LDA run on BN in Fmm2 finished: relative energy E_rel (reference: P63/mmc structure) = 0.15 meV atom⁻¹